ωB97X-D3(BJ) run on the reactant complex of the gas-phase oxidative addition Ru(chd)(CO)2 + PH3 → RuH(PH2)(chd)(CO)2, singlet; chd: 1,3-cyclohexadiene finished: P-H distance (bond that the reaction breaks) = 1.41 Å, P-H Mayer bond order (bond that the reaction breaks) = 0.93, Ru-P distance (bond that the reaction forms) = 2.26 Å, Ru-P Mayer bond order (bond that the reaction forms) = 0.85, Ru-H distance (bond that the reaction forms) = 3.18 Å, Ru-H Mayer bond order (bond that the reaction forms) = 0.00